Within DFT (PBE), SiSn (space group No. 221) (remark: doubtful: it includes the strain energy of another functional's geometry) is found to have an energy difference ΔE with respect to the Pmma phase of 317.9 meV atom⁻¹.